Calculated properties

harmonic transition-state theory on RPBE//rev-vdW-DF2 run on decomposition of surface-bound CH3CH2I to surface-bound CH2CH2I and H on Ru(0001) with 2.0 coadsorbed CH2CHCHCH2 per nm², 1.02 nm² surface supercell (remark: the saddle is mainly another motion than the bond's breaking; further bonds break past the saddle) finished: log10 of the forward rate constant in s⁻¹ at 200 °C = 8.7, log10 of the forward rate constant in s⁻¹ at 300 °C = 9.4, log10 of the forward rate constant in s⁻¹ at 400 °C = 9.8
PBEsol on r2SCAN geometries run on K_i in amorphous W2C, geometry-optimized from the largest cavities, site average (remark: the same calculation in r2SCAN missed its lab check; a learned potential made the glass; other atoms move most in some hops; single hops understate the barrier to diffusion) finished: Em of the easiest single hop = 2.94 eV